Simulation summary

Within TASK, a Ni atom occupying a Rh lattice site (site 1 of 2) in Rh$_{2}$CoAl$_{4}$ in P4/mmm, no. 123 (substituted fraction x = 1/8) is found to have a density of states within about 0.4 eV of the Fermi energy of 0.324 states/eV per atom, a spin polarization near E$_{F}$ of 30.09 %, a net spin magnetisation per cell of 3.434 μB and a maximum local spin moment of 1.063 μB.

A Pd atom occupying an In lattice site (site 1 of 2) in In$_{3}$Te$_{4}$ in R$\bar{3}$m, no. 166 (substituted fraction x = 1/12) was studied in r2SCAN+rVV10, where its density of states within about 0.4 eV of the Fermi energy equals 0.289 states/eV per atom.

Within HISS, LaRuNiGa$_{2}$ in P4/nmm, no. 129 is found to have a density of states within about 0.4 eV of the Fermi energy of 0.433 states/eV per atom.

Within HSE06+D3(BJ), a free-standing 2D crystal of VPt$_{4}$S$_{3}$Se$_{7}$ in Cm, no. 8 (1L) (remark: doubtful: this k-mesh is coarse for a metal) is found to have an ionization potential (IP) of 5.71 eV.

Pb4SnS5 in C2/m was studied in r²SCAN, where its calculated direct gap E$_{g}$,dir equals 0.403 eV.

An I atom occupying a Te lattice site (next to 4 Ge and 2 Sn) in Sn$_{3}$Ge$_{3}$Se$_{4}$Te$_{2}$ in Cm, no. 8 (substituted fraction x = 1/6) was studied in r²SCAN (remark: doubtful), where its substitution energy equals 0.67 eV.

ordered Co$_{3}$Ga$_{2}$Sn$_{0.5}$Ge$_{1.5}$ in C2, no. 5 was studied in PET-OMat-S (machine-learned potential), where its K$_{0}$ equals 127 GPa.

Within HSE06, a neutral missing Sr atom in Sr$_{2}$Ag$_{5}$Ga$_{3}$ in P$\bar{4}$m2, no. 115 (vs. pure elements, 30 atoms/cell) (remark: doubtful: it includes the strain energy of another functional's geometry) is found to have a formation energy of 3.00 eV.

An In atom occupying a Ga lattice site (next to 8 Ga and 4 La) in LaScGa$_{6}$ in P4/mmm, no. 123 (substituted fraction x = 1/24) was studied in PBEsol, where its substitution energy equals 0.32 eV.

LaCo$_{2}$AsN in Cmcm, no. 63 was studied in PBEsol, where its density of states within about 0.4 eV of the Fermi energy equals 0.806 states/eV per atom, its spin polarization near E$_{F}$ equals -6.76 % and its maximum local spin moment equals 0.615 μB.

Within r²SCAN, ZrPt$_{8}$ in C2/m, no. 12 is found to have an average volume per atom of 15.8 Å³ per atom.

The (010) surface of TiFeSi in Pnma (7.7 Å film) was studied in r²SCAN, where its total magnetic moment per atom equals 0.21 μ_B/atom.

Within r2SCAN+D3(BJ), a neutral Cu interstitial in KVS2O8 in C2/m (36-atom cell, from the pure elements) (remark: doubtful: it includes the strain energy of another functional's geometry) is found to have a formation energy of 1.92 eV.

A neutral Ag interstitial in Au2Ag in I41/amd (24-atom cell) was studied in r²SCAN, where its largest displacement magnitude among host-lattice atoms equals 1.347 Å.

Within PBEsol, the (010) face of ordered Cd$_{0.8}$Zn$_{0.2}$S$_{0.8}$Te$_{0.2}$ in Imm2, no. 44 (8.3 Å thin film) is found to have an E$_{surf}$ of 0.36 J m⁻².

LuPtAl in Pnma, no. 62 was studied in r2SCAN+SOC, where its density of states within about 0.4 eV of the Fermi energy equals 0.423 states/eV per atom.

Sc6PAs5 in C2/m was studied in r²SCAN, where its density of states within about 0.4 eV of the Fermi energy equals 0.114 states/eV per atom.

A Ni atom occupying a Fe lattice site in cubic perovskite strontium ferrate(IV) in Pm$\bar{3}$m, no. 221 (substituted fraction x = 1/8) was studied in HSE06, where its density of states within about 0.4 eV of the Fermi energy equals 0.068 states/eV per atom, its spin polarization near E$_{F}$ equals 95.01 %, its net spin magnetisation per cell equals 28 μB and its maximum local spin moment equals 3.555 μB.

Within PBEsol, the (10-10) surface of TaMoSi in P-62m (6.0 Å film) is found to have a density of states within about 0.2 eV of the Fermi energy of 0.631 states/eV per atom.

Within LDA, a Li atom occupying an Ag lattice site in Mg$_{2}$Sc$_{3}$Ag in P4/mmm, no. 123 (with 25% lithium) is found to have a density of states within about 0.4 eV of the Fermi energy of 1.162 states/eV per atom.

A neutral missing Pb atom in LiNbO3-type ZnPbO$_{3}$ (40-site supercell) was studied in HSE06, where its calculated largest energy gap near the Fermi level equals 0.640 eV, its calculated gap between the highest occupied and lowest unoccupied levels equals 0.000 eV, its net spin magnetisation per cell equals 4 μB and its maximum local spin moment equals 0.725 μB.

The (100) face of ramsdellite titania in Pnma, no. 62 (9.4 Å thin film) was studied in MS2, where its ionization potential (IP) equals 8.18 eV. In the lab, TiO2 (phase not stated) shows an ionisation energy of 7.3 eV.

A neutral missing Ni atom (site 4 of 5) in MoNi$_{14}$Ge in P4/mmm, no. 123 (32-site supercell) was studied in r²SCAN, where its density of states within about 0.4 eV of the Fermi energy equals 0.980 states/eV per atom, its spin polarization near E$_{F}$ equals -46.77 %, its net spin magnetisation per cell equals 11.29 μB and its maximum local spin moment equals 0.900 μB.

Within HSE06, the (11$\bar{2}$0) face of ordered Cd$_{0.75}$Zn$_{0.25}$S$_{0.25}$Te$_{0.75}$ in R3m, no. 160 (4.4 Å thin film) is found to have an EA of 3.15 eV.

The (101) surface of Nb5Te4 in I4/m (10.3 Å film) was studied in HSE06, where its calculated E$_{g}$ equals 0.00 eV.

Within HSE06+D3(BJ), a free-standing 2D crystal of Te$_{2}$SeO$_{7}$ in Pmn2$_{1}$, no. 31 (number of layers: 2) is found to have an electron effective mass of 1.20 m₀.

BaPt$_{4}$B$_{4}$ in I4/m, no. 87 was studied in PET-OMat-S (machine-learned potential), where its elastic tensor component C$_{44}$ equals 11.00 GPa, its Poisson's ratio (Voigt–Reuss–Hill average) equals 0.421, its polycrystalline P-wave velocity equals 4.034 km/s, its v$_{t}$ (polycrystal) equals 1.492 km/s and its Debye temperature from elastic constants equals 207.2 K.

Within optPBE-vdW, the (11$\bar{2}$0) face of Mg$_{2}$Pb$_{3}$S$_{4}$Se in R$\bar{3}$m, no. 166 (6.0 Å thin film) is found to have a calculated E$_{g}$ of 0.35 eV.

Ge5Si in P21 was studied in PET-OMAD-S (machine-learned potential) (remark: without LO-TO splitting), where its ω$_{max}$(Γ) equals 377 1/cm.

Within r²SCAN, Ti$_{3}$NbN in Pm$\bar{3}$m, no. 221 is found to have a unit cell dimension a of 4.168 Å.

Within vdW-DF-cx, Rb$_{4}$K$_{8}$Tl$_{4}$SeCl$_{15}$ in Cm, no. 8 is found to have a maximum local spin moment of 0.583 μB.

Within PBEsol, the (110) face of Y$_{3}$Au$_{4}$Ga$_{2}$ in C2/m, no. 12 (8.2 Å thin film) is found to have a density of states within about 0.2 eV of the Fermi energy of 0.656 states/eV per atom.